Simulation summary

Calculations on a (210)-oriented fluorite cadmium fluoride surface (space group Fm-3m) with DFT (r2SCAN) yield an E_ads of CO (this calculation's functional) of -0.46 eV.
Calculations on Cu4Al (space group I4/m) with DFT (r2SCAN) yield a formation enthalpy of -0.2 eV per atom.